DFT results

## Cl-terminated Si(001)-(2×1) under −1.5% in-plane strain, reaction H(g) + Cl* → HCl(g) (abstraction by a radical) at a surface Si atom, 2.29 nm² cell
rev-vdW-DF2//r²SCAN+rVV10 results
remark: r2SCAN+rVV10 missed its lab check on barriers
transition-state energy relative to the adsorbed state: 0.13 eV
apparent activation energy (TS relative to the separated reactants): 0.07 eV
reverse barrier height with respect to the products in their adsorbed state: 0.81 eV
E_a,overall incl. desorption (largest energy increase from any state to a later one): 0.24 eV

## α-cristobalite SiO2(101) with 4.9 single silanols per nm², etch step (*O)2SiF2 + CH2F2(g) → (*O)SiF3 + *OCH2F (CH2F2 breaking the Si-O back bond; once the site has reacted with 1 HF), 1.63 nm² cell
HSE06-D3(BJ)//r²SCAN+rVV10 with a CCSD(T) cluster correction results
remark: r2SCAN+rVV10 missed its lab check on barriers
intrinsic activation barrier (referenced to the adsorbed reactants): 2.62 eV
E(TS) − E(separated reactants): 2.31 eV
ΔE‡_rev: 2.38 eV
overall energy barrier (largest rise from any state to a later one): 2.62 eV

## clean Si(001)-(2×1) under −3.0% biaxial strain, reaction Ge (second layer) + Si (top layer) → Ge (top layer) + Si (second layer) (direct exchange between the top two layers; the two bonded atoms swap places directly, with no adatom or vacancy to help), 2.22 nm² cell
HSE06-D3(BJ)//r²SCAN+rVV10 results
remark: not checked against measurements; a bare dimer is flat rather than buckled in some state; its electronic state is in doubt
activation energy E_a: 1.51 eV
backward reaction barrier: 1.87 eV
overall energy barrier (largest rise from any state to a later one): 1.61 eV

## bare TiN(100), reaction Mo(MeCp)(CO)2(NO) → O* + C8H7MoNO2* (Mo(MeCp)(CO)2(NO) = dicarbonyl(methylcyclopentadienyl)(nitrosyl)molybdenum) at a full inhibitor layer of acetylacetone (enol) (bound by Hacac → C5H7O2* + ½ H2; 3.4 per nm²), 1.78 nm² cell
optB88-vdW//r²SCAN+rVV10 results
remark: not checked against measurements; its electronic state is in doubt
ΔE‡ (from the adsorbed state): 1.86 eV

## NH2/NH-terminated amorphous Si3N4 (4.3 NH2/nm², 4.3 NH/nm²), reaction PhSH → SPh* + H* (by S-H scission, opening one of the surface's Si-N bonds; PhSH = benzenethiol), 1.16 nm² cell
r²SCAN+rVV10 results
remark: this method missed its lab check on barriers; a lower path may exist; its edge-sharing tetrahedra may be unusually reactive; one patch of a glass that a learned potential made; the slab has a lower form
ΔE‡ (from the adsorbed state): 0.72 eV
apparent barrier (transition state vs. separated reactants): -0.10 eV

## amorphous Al2O3 with 7.2 OH per nm², reaction OH* + triazole → C2H2N3* + H2O (triazole = 1,2,4-triazole), 1.11 nm² cell
rev-vdW-DF2//r²SCAN+rVV10 results
remark: r2SCAN+rVV10 missed its lab check on barriers; a lower path may exist; includes a surface proton's move; one patch of a glass that a learned potential made; other bonds change too; the slab has a lower form
ΔE‡ (from the adsorbed state): 1.21 eV